First-principles data

According to r2SCAN+rVV10, RbInSb4 [C2, no. 5] (temperature: 300) has a highest principal lattice thermal conductivity (LTC) at 300 K from an r2SCAN phonon BTE calculation of 1.35 W m-1 K-1, a Tr(κL)/3 of the isotopically pure material at 300 K (BTE, r2SCAN functional) of 0.82 W m-1 K-1, a proportion of heat-carrying phonon scattering due to four-phonon interactions in an r2SCAN BTE calculation at 300 K of 17.0 %, a mean free path above which phonons carry half of the heat at 300 K (Boltzmann transport, r²SCAN) of 18.4 nm, a r2SCAN-BTE κl ∥ a at 300 K of 1.35 W m-1 K-1 and a κph(300 K) parallel to b from the Peierls–Boltzmann equation at the r²SCAN level of 0.76 W m-1 K-1.